bare ruthenium (0001) substrate, band of the antisymmetric deformation of CH3 bonded to three Ru (2 modes per cell) at the reacting site after the step OMe* → O* + CH3* (earlier: OMe is adsorbed alone), supercell cross-section 1.0 nm²
functional: GGA-PBEsol
remark: not checked against measurements; the product may have lower forms
absolute IR intensity A per cell (E-field perpendicular to the surface): 0.0 km/mol

HZO in P21, no. 4, Pd substitutional on Zr, ordered phase of the alloy
functional: HSE06 hybrid DFT
remark: less sure for a partly filled d or f shell; the host's gap may be too narrow
charge-state transition level (-2/-3) referenced to the VBM: 3.80 eV
charge-state transition level (-2/-3) under the CBM: 1.93 eV
charge-state transition level (-3/-4) referenced to the VBM: 4.41 eV
charge-state transition level (-3/-4) under the CBM: 1.32 eV

Ce-doped antipolar orthorhombic Pbca Hf0.5Zr0.5O2 with 12.5% of the cation sites occupied by Ce, on a (111) polar-phase template at +2% epitaxial strain, in its own energetically favored orientation, one Hf14Zr14Ce4O64 quasirandom configuration
functional: r2SCAN meta-GGA
remark: not checked against measurements
minimum pseudocubic lattice parameter: 5.141 Å
intermediate pseudocubic lattice parameter: 5.175 Å
longest pseudocubic lattice parameter: 5.332 Å

clean (001) face of TiSi2 in the C54 structure, surface Ti atom (bonded to 8 Si, and to N of the adsorbate; 0.1 Å above the adsorbate-free surface's top heavy atom; one of 2 alike) beside intact adsorbed Sn(NMe2)4, adsorbed at a surface density of 0.64 × 10¹⁴ per cm²
functional: RPBE ΔSCF on r²SCAN+rVV10 geometries
remark: its lab check passed, but had no case like this; the thin slab distorts; the surface is metastable, as it has a lower form; partly dissociated, with a bond stretched by over 18%; at best metastable, as a reacted form is lower
titanium 2p3/2 core-electron binding energy shift (ΔCEBE) from the same level in the substrate: 0.84 eV

bilayer of GaSe-type GaInSe2 (Se-Ga-In-Se from the bottom) on SnSe2 in AbC AbbA stacking, anion positions in capital letters, lowest plane first, strained to remove the lattice mismatch
functional: rev-vdW-DF2
remark: not checked against measurements
electrostatic potential offset between vacuum plateaus (top minus bottom): -103.9 mV
interlayer shear phonon frequency with the layers treated as rigid: 16.3 1/cm
rigid-layer breathing mode frequency: 24.8 1/cm

Rh(111)/Pca2_1-Hf0.5Zr0.5O2(111)/Rh(111) junction in short circuit, 6 cation planes thick, ordered alloy, fcc Rh strained to fit the film, abrupt single-domain model, polarization counted from cubic fluorite, with 1/2 H added for each outermost cation at its top interface, polarized toward the top interface, at the interface that the polarization points toward
functional: r²SCAN+rVV10
remark: not checked against measurements
distance between the film's outermost cation plane and the first electrode plane: 2.77 Å
vertical buckling in the electrode's terminating layer at the interface: 0.17 Å
QTAIM charge per unit area on the closer half of the electrode: -0.56 e/nm²
mean Bader charge q_Bader of the film's outermost H: -0.16 e
mean Bader charge q_Bader of the film's outermost O: -1.25 e
greatest out-of-plane protrusion of the film's H atoms past its interfacial cation layer: 1.91 Å

platinum in Fm-3m, no. 225, substitutional Fe on the Pt site at the 1/2⟨110⟩ 60° dislocation, dislocation with b = 1/2⟨110⟩ lying along ⟨110⟩ in the (111) slip plane, defect–image distance 8.3 Å along the line
functional: RPBE on PBEsol geometries
remark: the same calculation in r2SCAN missed its lab check in other metals
Eb to the dislocation, positive if attractive: 0.02 eV

one Se atom on free-standing pristine monolayer 1H-MoS2, at the transition state for passing through
functional: r²SCAN+rVV10
remark: bonds of the sheet break open; the guest pulls one of the sheet's atoms from its place
host-sheet strain energy E_strain: 9.55 eV
total magnetic moment μ_tot (spin contribution): 0.00 μ_B

wurtzite GaN with Ca on 12.5% of the cation sites and Sn on 12.5% of the cation sites, stress-free, one quasi-random Ga36Ca6Sn6N48 cell, lowest unconstrained path found for polarization reversal in 48 formula units
functional: r²SCAN+rVV10
VTS per cation: 25.26 Å3
lattice parameter ratio c/a of the transition-state structure: 1.607
calculated energy band gap (at the transition state): 0.9 eV

dissociation of adsorbed SiHI2 into SiHI* and I* on Si-terminated Mo5Si3(110)
functional: RPBE//rev-vdW-DF2
activation barrier relative to the adsorbed reactant: 0.48 eV

OH-terminated α-cristobalite SiO2(101) with 4.9 single Si-OH groups per nm², band of the O-H stretch of hydrogen-bonded OH bonded to Hf and Si (one mode per cell) at the reacting site before the step O-HfI3* + H → O-HfI2* + HI (earlier: HfI4 binds at O-H and loses I as HI), supercell cross-section 1.6 nm²
functional: r²SCAN+rVV10
remark: such values missed their lab check in r2SCAN+rVV10; rough for a hydrogen-bonded group
band position with Morse anharmonic correction: 3273 1/cm

ScF3(100) at its fivefold site, ligand transfer F* + TiCl4 → Cl* + TiFCl3, which hands Cl to a top Sc atom (originally bonded to 5 F; already with 1 Cl in place of as many F), 1.62 nm^2 surface supercell
functional: HSE06-D3(BJ)//r²SCAN+rVV10
remark: r2SCAN+rVV10 missed its lab check on barriers; a higher saddle may lie on the way; a lower path may exist; other bonds change too; the products lie above the transition state; the saddle covers only part of the step
activation energy from the adsorbed state: 0.09 eV
transition state energy with respect to the separated reactants: -1.15 eV
overall barrier including desorption (largest rise from any state to a later one): 1.57 eV

bixbyite In2O3 in Ia-3, Mg on In's site next to Mg on In's site, charge -1, spin 1/2, on the In site with 6 O at a mean 2.18 Å and the In site with 6 O at a mean 2.19 Å, about C1 symmetry, nucleus: O with 2 Mg at 2.10 to 2.26 Å and 1 In at 2.27 Å, with the most spin
functional: DD-PBE0 on HSE06 geometries
remark: this charge is never the stable one
¹⁷O isotropic hyperfine coupling constant: -44.0 MHz
axial component of the ¹⁷O hyperfine tensor, (A∥ − A_iso)/2: -120 MHz
oxygen-17 quadrupole coupling constant (QCC): -14.7 MHz
spin density integrated over the atom's Voronoi cell: 0.811 electrons

sinoite (disilicon dinitride oxide), Mn substitutional on Si, charge +1, spin 1, about C1 symmetry, nucleus: N with 1 Mn at 1.76 Å and 2 Si at 1.76 Å, 1.76 Å from the atom with the most spin, the higher in isotropic coupling's size of 2 such
functional: DD-PBE0 on HSE06 geometries
¹⁴N isotropic hyperfine coupling constant: -4.81 MHz
¹⁴N anisotropic hyperfine constant b (A∥ = a + 2b): -2.32 MHz
spin density integrated over the atom's Voronoi cell: -0.015 electrons

ditantalum silicide in I4/mcm, no. 140, N–vacancy complex (N_i–Va_Ta)
functional: GGA-PBEsol
remark: not checked against measurements
formation energy relative to the most stable N site in the extreme Ta-rich limit, where a native defect has zero formation energy: 3.78 eV
formation energy relative to the most stable N site in the extreme Si-rich limit, where a native defect has zero formation energy: 1.35 eV
ΔEf relative to the most stable N site (midpoint chemical potentials): 2.32 eV

RuAl in Pm-3m, adsorbed atomic N on the (110) surface, unreconstructed, with the step along [1-11], on the vicinal (5 4 -1) surface with terraces 10.9 Å wide, one N per 10.3 Å of step, with N in the terrace's middle, bonded to 2 Ru of the terrace
functional: GGA-PBEsol
Δz above the unrelaxed top layer of the terrace: 1.07 Å
minimum N–Ru separation (smallest of its 2 different values): 1.84 Å
distance from nitrogen to the closest ruthenium atom (greater of 2 distinct values): 1.85 Å

RuO4 adsorbed on bare Ni(111), coverage 1.20 per nm², intact
functional: rev-vdW-DF2
shortest Ru_ads–Ni_surf bond distance: 2.64 Å

amorphous Ga-Zn oxide (Ga:Zn = 1:1), O atom (bonded to 2 Ga and 1 Zn at 1.83 to 1.95 Å) (the lower in coupling of 2 such), defect-free, quenched sample 3
functional: HSE06 on r²SCAN geometries
remark: such values missed their lab check; a learned potential made the glass
nuclear quadrupole coupling constant C_Q of ¹⁷O: 4.21 MHz

rock-salt magnesium oxide, interstitial H atom, overall spin moment 0 μB when the defect charge is +1, 1 μB when it is 0
functional: DD-r²SCAN
remark: one charge is never the lowest (negative U); one vibration describes it poorly; such values missed their lab check
Huang–Rhys factor S for relaxation in charge state +1 from the geometry of charge state 0: 22
effective harmonic phonon energy of the q = +1 potential energy curve in the +1/0 configuration coordinate diagram: 222 meV
effective harmonic phonon energy of the q = 0 potential energy curve in the +1/0 configuration coordinate diagram: 66 meV
FWHM at 0 K of the luminescence from hole capture by a centre of charge 0: 0.67 eV

TiAlN2 in I41/amd, no. 141, Fe substitutional on Ti, ordered phase of the alloy
functional: r2SCAN meta-GGA
remark: not checked against measurements
solution energy of Fe relative to bulk Fe and bulk Ti: 3.22 eV

gas-phase formation of Mo(OH)4Cl and HCl from Mo(OH)3Cl2 and H2O by protonolysis
functional: ωB97X-D3(BJ)
molar reaction entropy ΔrS at T = 298 K and p = 1 bar: -8.3 J/(mol K)
zero-point vibrational energy contribution to the heat of reaction: -5.2 kJ mol⁻¹

added carbon atom in amorphous Ta4N, in one cell, at the highest saddle of the easiest endless path, with nearby atoms Ta 2.01, Ta 2.02, Ta 2.11, Ta 2.20 Å away
functional: r2SCAN meta-GGA
remark: a learned potential made the glass; no mode is imaginary here, as the unstable one also moves the host
C vib. freq. (lowest of 3, fixed host): 66 1/cm
second-highest of the three vibrational frequencies of C in the frozen host: 664 1/cm
C vib. freq. (highest of 3, fixed host): 888 1/cm

zinc-blende SiGe, Sb–vacancy complex (Sb_Si–Va_Si), chemically ordered alloy, total spin moment of 2 μ_B in the -1 charge state and 1 μ_B in the -2 charge state
functional: HISS
remark: the same atoms are lower as another defect; the spin is unsure; it has rearranged away from the named sites; this method missed its lab check
charge-state transition level (-1/-2) referenced to the VBM: 0.67 eV
charge-state transition level (-1/-2) under the CBM: 0.68 eV

bare Al(111), gain peak (mostly the C-O stretch of CO bonded to Ru) in the infrared difference spectrum (after less before, reacting groups only, field normal to the surface, 20 cm-1 line width) of the step Ru(dmbd)(CO)3 → Ru(dmbd)(CO)2* + CO* (dmbd = 2,3-dimethylbutadiene), 1.1 nm² cell
functional: r²SCAN+rVV10
remark: such values missed their lab check in r2SCAN+rVV10; the product may have lower forms
harmonic frequency ω: 2013 1/cm

zinc-blende gallium phosphide, Si–vacancy complex (Si_Ga–Va_P), charge -1, spin 1/2, about C1 symmetry, nucleus: Ga with 4 P at 2.35 to 2.37 Å, 4.0 Å from the atom with the most spin
functional: DD-PBE0 on HSE06 geometries
remark: a lower, rearranged state exists
spin density integrated over the atom's Voronoi cell: 0.024 electrons

wurtzite aluminum nitride in P63mc, no. 186, Hf–S complex (Hf_Al–S_N), charge state +1, total spin 1/2, point group approx. Cs
functional: DD-PBE0 on HSE06 geometries
net spin magnetization summed over all Al sites: 0.21 electrons
net spin magnetization summed over all Hf sites: 0.51 electrons
net spin magnetization summed over all N sites: 0.20 electrons
net spin magnetization summed over all S sites: 0.08 electrons

amorphous Ga-Zn oxide (Ga:Zn = 1:2), O atom (bonded to 2 Ga and 2 Zn; 2.65 Å from the defect) at an O vacancy with one H 2.1 Å away (charge +1; as H on metal; the missing O was bonded to 3 Ga; the metals nearest to the vacant site are Ga at 1.9 Å, Ga at 2.2 Å, Ga at 2.4 Å, Zn at 2.6 Å and Zn at 2.7 Å)
functional: HSE06 on r²SCAN geometries
remark: such values missed their lab check; a learned potential made the glass
nuclear quadrupole coupling constant C_Q of ¹⁷O: -2.37 MHz

amorphous In-Ga-Zn oxide (In:Ga:Zn = 3:1:1), Zn atom (bonded to 3 O at 1.87 to 1.90 Å), defect-free, quenched sample 5
functional: HSE06 on r²SCAN geometries
remark: such values missed their lab check; a learned potential made the glass
⁶⁷Zn quadrupole coupling constant (C_Q): 54.6 MHz

gaseous Sc(vinyl)3, name: trivinylscandium
functional: PBE0-D3(BJ)//ωB97X-D3(BJ)
remark: not checked against measurements
IP_vert: 8.69 eV
ionization energy (adiabatic, cation rearranged): 5.04 eV
EA_ad (rearranged anion structure): 0.32 eV
vertical detachment energy of the isomerized anion: 0.85 eV

Rh in Fm-3m, in uniaxial strain normal to (110), lateral lattice held
functional: r2SCAN meta-GGA
remark: run without spin, though a magnetic state lies lower at the highest stress; past the first instability in r2SCAN
relative change in volume ΔV/V0 under 30% tensile strain: 30.0 %
relative change in volume ΔV/V0 under 33% tensile strain: 33.0 %
relative change in volume ΔV/V0 under 36% tensile strain: 36.0 %
relative change in volume ΔV/V0 under 39% tensile strain: 39.0 %
relative change in volume ΔV/V0 under 42% tensile strain: 42.0 %
relative change in volume ΔV/V0 under 45% tensile strain: 45.0 %

CH2 on Mo(110) in the presence of preadsorbed EtCp (2.3 ligands/nm²), cell cross-section 1.75 nm^2
functional: rev-vdW-DF2
smallest bond length between C of the adsorbate and Mo of the surface: 2.17 Å
smallest bond length between H of the adsorbate and Mo of the surface: 1.97 Å
length of the longest C-H bond within the adsorbed species: 1.17 Å

gas-phase ion-pair formation e⁻ + TeCl(OSiMe3) → Te(OSiMe3)⁺ + Cl⁻ + e⁻
functional: PBE0-D3(BJ)//ωB97X-D3(BJ)
remark: not checked against measurements
thermodynamic threshold energy at 0 K: 7.04 eV